GaAl3As3Sb(11-20) surface [P3m1], 4.1 Å slab
functional: MS-PBEl
conduction band minimum below the vacuum level: 3.58 eV

aluminum antimonide (AlSb) [P4_2/mnm], (100) surface plane, 18.7 Å slab
functional: optPBE-vdW
conduction band minimum below the vacuum level: 4.85 eV
lab value: AlSb (zincblende, F-43m): electron affinity = 3.65 eV

Rb2LiRhH6(11-20) surface [P-3m1], 11.8 Å slab
functional: DFT-PBEsol
conduction band minimum below the vacuum level: 1.59 eV

In3AlN3P(010) surface [Cm], 7.1 Å slab
functional: LAK
conduction band minimum below the vacuum level: 3.88 eV

CuBiO3, (001) film, about 13 Å thick (on the ordered crystal's own axes), with Sb for the outermost Bi
functional: DFT-r2SCAN
conduction band minimum below the vacuum level: 5.68 eV

BiSbSeTe2, sheet
functional: DFT-r2SCAN
remark: doubtful
conduction band minimum below the vacuum level: 4.39 eV

Zn2OSe(110) surface [I-42d], 5.4 Å slab
functional: DFT-r2SCAN
conduction band minimum below the vacuum level: 4.00 eV

BiSb3Se6(010) surface [P2_1/m], 8.0 Å slab
functional: DFT-HSE06
conduction band minimum below the vacuum level: 4.00 eV

Hf3S2SeTe3 [R3], sheet, 1L
functional: DFT-r2SCAN
conduction band minimum below the vacuum level: 4.65 eV

NaTl2CrCl6 [P-3m1], (10-10) surface, 11.9 Å film
functional: r2SCAN+rVV10
conduction band minimum below the vacuum level: 4.12 eV

MnCoO4 [C2/m], sheet, 3 layers thick
functional: r2SCAN+D3(BJ)
conduction band minimum below the vacuum level: 7.73 eV

InGaSSe(100) surface [Pmn2_1], 9.7 Å slab
functional: DFT-PBEsol
conduction band minimum below the vacuum level: 4.52 eV